Computed values

Compound  System  Theory  Remark  Quadrupole coupling C_Q of ¹⁷O [MHz]  Field-gradient asymmetry η
amorphous InGaZnO4 (a-InGaZnO4)  O atom (bonded to 3 In; 3.59 Å from the defect) at an O vacancy (charge +2; the missing O was bonded to 2 In, 1 Ga and 1 Zn; nearest metals In at 2.3 Å, In at 2.3 Å, Zn at 2.5 Å, Ga at 2.9 Å and Ga at 3.2 Å)  r2SCAN  such values missed their lab check; a learned potential made the glass  5.36  0.56